[MACE-MPA-0 (machine-learned potential)] orthorhombic TiZrSi₄ [Amm2], neutral silicon vacancy defect (site 2 of 4), relative to the pure elements, supercell of 30 atoms: energy of formation = 1.0 eV
[GGA-PBE] TiZr₂Se₆, isolated sheet: VBM depth below vacuum = 5.4 eV
[GGA-PBEsol] orthorhombic NbVO₄(1 0 0) surface [Imm2], slab thickness = 3.9 Å: theoretical bandgap = 0.0 eV
[GGA-PBE] tetragonal Al₄CuRu [I422]: cell volume per atom = 16 Å^3/atom
[GGA-PBEsol] monoclinic Pb₆Sn₂Se₅TeS₂ [Pm]: Sn₂Pb₆Se₅Te₃–Sn₂Pb₆Se₅S₃ mixing energy (Pm endmembers as reference) = 13.14 meV/atom
[PBE+D3] MgZnSiO4 [Imma]: electron effective mass = 0.32 m0
[GGA-PBE] rhombohedral In₂PSb(112̄0) surface [R3m], slab thickness = 8.8 Å: CBM depth below vacuum = 3.7 eV
[r2SCAN meta-GGA] WZ aluminum arsenide, neutral aluminum vacancy defect, 72-site supercell, μ_Al at the Al-rich limit: energy of formation = 4.5 eV
[GGA-PBEsol] orthorhombic CoTiSi(0 1 0) surface [Pnma], slab thickness = 7.3 Å: DOS near EF (about ±0.2 eV) = 0.943 states/eV per atom
[rSCAN] VLi₆Cl₈ Suzuki phase (remark: doubtful: it includes the strain energy of another functional's geometry): formation energy per atom = -2.0 eV atom⁻¹
[MACE-MPA-0 (machine-learned potential)] Cu₂Mg Laves phase, neutral copper vacancy defect, 24-site supercell, μ_Mg at the Mg-rich limit: energy of formation = 0.8 eV
[PBE+D3(BJ)] HfZrSe2Te2 [Pm], sheet, 3 layers: average nearest-neighbour interatomic distance = 2.734 Å, vertical height h between the lowest and highest atoms = 16.16 Å, mean spacing of neighbouring layers = 6.377 Å
[vdW-DF-cx] alpha-tin monoxide, isolated sheet, 1-layer slab: energy of cleavage = 0.5 J m⁻²
[GGA-PBEsol] tetragonal K₂BrCl [P4/mmm], neutral potassium vacancy defect (next to 2 Br and 4 Cl), relative to the pure elements, supercell of 32 atoms: energy of formation = 5.1 eV
[PET-OMat-S (machine-learned potential)] Cd2SSe [Pmc21]: cell volume per atom = 28 Å^3/atom
[SevenNet-0 (machine-learned potential)] marcasite chromium diantimonide(0 1 0) surface, slab thickness = 13.8 Å (remark: not the ground state): specific surface energy = 0.6 J m⁻²